Formula; Case; Method; Remark; net Bader charge of the core-ionized tantalum atom, core-hole charge included [e]; Change in adsorbate Bader electron population from the ground state to the core-hole state (overestimates electron transfer)
pristine p(2×2)-reconstructed Si(100) with buckled dimers; "Ta atom (in C8H24N4Ta; bonded to 4 N, and to Si of the surface) of reacted Ta(NMe2)5 (split into C6H18N3Ta (on Si) and 2 × C2H6N (on Si)), θ = 0.85 nm⁻²"; r²SCAN on r²SCAN+rVV10 geometries; "other products may be lower; less sure, as electrons probably drifted into a level that the hole pulls down"; 1.67; 0.68